DFT results

HSE06 hybrid DFT gives a complex of S on the N site and an Al vacancy in aluminum nitride (spin magnetic moments of 2 and 1 μB in charge states 0 and -1, respectively, metastable in charge state -1) a (-1/0) defect level above the top of the valence band of 2.04 eV and a (-1/0) defect level below the bottom of the conduction band of 3.55 eV.

PBEsol on HSE06 geometries predicts that Fe on the Si site in zinc blende Si$_{0.5}$Ge$_{0.5}$ (space group F$\bar{4}$3m, no. 216) (an ordered alloy, charge -1, spin 5/2, about Td symmetry, nucleus: Si with 4 Ge at 2.39 to 2.40 Å, 7.85 Å from the atom with the most spin, mean of 12 alike) (remark: the ground state is unsure; the isotropic part lacks core polarization) has a Fermi-contact hyperfine coupling a for silicon-29 of -1.34 MHz and an anisotropic ²⁹Si hyperfine constant b (A∥ = a + 2b) of -0.31 MHz.

r2SCAN meta-GGA gives an O vacancy holding one H in amorphous In-Y oxide (In:Y = 5:1) (charge +1, with H bonded to In at 1.88 Å, In at 2.24 Å, and 2.71 Å from the nearest O) (remark: a learned potential made the glass; this method's wavenumbers just missed their lab check) a frequency of the highest harmonic H mode of 1317 cm-1 and a net charge on H by Bader partitioning of -0.48 e.

harmonic transition-state theory on r²SCAN+rVV10//rev-vdW-DF2 gives the reaction Ru(EtCp)2* → Ru(cyclo[C(CH2CH2)CHCHCHCH])(EtCp)* + H* on Al/Ru-terminated RuAl(110) (remark: the same calculation in rev-vdW-DF2 missed its lab check on barriers; the slab's lower magnetic state isn't used) a log₁₀ of the forward rate constant k$_f$ (s⁻¹) at 200 °C of 6.3, a log₁₀ of the forward rate constant k$_f$ (s⁻¹) at 300 °C of 7.4, a log₁₀ of the forward rate constant k$_f$ (s⁻¹) at 400 °C of 8.1 and a log10 of the reactive uptake coefficient per gas-surface collision at T = 300 °C of 0.0.

HSE06 ΔSCF on r²SCAN+rVV10 geometries predicts that a surface Hf atom (bonded to 6 O, and to O of the adsorbate; 1.2 Å below the adsorbate-free surface's top heavy atom) beside reacted tBuOH (split into C4H9O (on Hf) and H (on O)) on bare monoclinic-phase HfO$_2$ ($\bar{1}$11) substrate (θ = 0.76 nm⁻²) (remark: its lab check passed, but had no case like this; its calibration, in a metal, may not carry over; other products may be lower; less sure for a transition metal in a compound) has a Hf 4f7/2 BE (vs. E$_{vac}$ of the adsorbate-free surface, one-point calibration to experiment) of 21.16 eV.

DD-PBE0 on HSE06 geometries gives a complex of Hf on the Si site and Hf on the Si site in α-quartz silicon dioxide (charge +1, spin 1/2, about C1 symmetry, nucleus: O with 1 Si at 1.61 Å and 1 Hf at 1.90 Å, 2.51 Å from the atom with the most spin) an a$_{iso}$(¹⁷O) of -8.88 MHz, an axial component of the ¹⁷O hyperfine tensor, (A∥ − A$_{iso}$)/2 of -7.06 MHz, a C$_Q$(¹⁷O) of -2.88 MHz and a Voronoi spin population of the atom of 0.035 electrons.

DFT (PBEsol) gives Nb_6 cluster adsorbed on Rh(111) (most stable isomer not lying flat on the surface) a r$_{min}$(Nb-Nb) within the cluster of 2.57 Å, a min. distance to a surface rhodium atom of 2.32 Å, a cluster charge by Bader (QTAIM) partitioning of 3.19 e, a net Hirshfeld spin moment of the cluster of 0.0 Bohr magnetons and an adhesion energy of the cluster to the support, without cluster relaxation energy (positive = attractive) of 22.64 eV.

RPBE on r²SCAN+rVV10 geometries predicts that a PbZr$_{0.5}$Ti$_{0.5}$O$_3$(001) thin-film capacitor (polar tetragonal P4mm phase) with Ir-terminated IrAl(001) electrodes at zero bias (short circuit) (17 cation planes thick, ending in (Zr,Ti)O2, ordered alloy, CsCl-type IrAl strained to fit the film, abrupt single-domain model) (remark: not checked against measurements; the electrode is strained by up to 5.7%; sensitive to the k-mesh; carriers spilled into the film in r2SCAN+rVV10, so barriers and fields reflect a pinned band edge, not the interface) has an out-of-plane electric field in the film (negative when opposite to the polarization) of -3.6 MV/cm.

r²SCAN on HSE06 geometries gives Ni on the Ti site in tetragonal strontium titanium oxide (charge -1, spin 1/2, about C1 symmetry, nucleus: O with 1 Ti at 1.91 Å, 1 Ni at 1.94 Å and 4 Sr at 2.66 to 2.79 Å, 1.94 Å from the atom with the most spin) (remark: some of the distortion may be the host's own; in a test radical the isotropic part was over 25% off the all-electron value) an a$_{iso}$(¹⁷O) of -13.9 MHz and an axial component of the ¹⁷O hyperfine tensor, (A∥ − A$_{iso}$)/2 of 0.86 MHz.

rev-vdW-DF2 predicts that a 6-atom Co cluster on β-Si3N4(10-10) with 4.5 NH2 and 4.5 NH per nm² (lowest form found, unreacted with the surface) (remark: the same calculation in r2SCAN+rVV10 missed its lab check; an atom lies within the surface) has a formation energy per metal atom (reference: bulk metal) of 1.92 eV, a per-atom atomization energy of the supported cluster, to free atoms and the bare surface of 3.25 eV, a fragmentation energy into adsorbed clusters of 4 and 2 atoms of 3.28 eV and a fragmentation energy into adsorbed clusters of 3 and 3 atoms of 3.57 eV.

optB88-vdW//rev-vdW-DF2 predicts that (CH3)2NNH2(ads) → CH3N(CH2)NH2(ads) + H(ads) on Mo(110) at a (CH3)3CN precoverage of 2.9 nm⁻² (1.75 nm² cell) (remark: the same calculation in rev-vdW-DF2 missed its lab check on clean surfaces' barriers) has a barrier height from the adsorbed reactant to the transition state of 0.54 eV.

HISS predicts that an N vacancy with added 2 H near the interface of pseudomorphic Al0.25Ga0.75N on GaN(0001) (1.0 Å into the Al0.25Ga0.75N from interface 1, the Ga face, (0001), of GaN against Al0.25Ga0.75N) (remark: one site in one model; not checked against measurements) has a final-minus-initial energy of the passivation reaction, exchanging atoms with molecular H$_2$, at E$_F$ = E$_v$ + E$_g$/2 of GaN of 0.21 eV.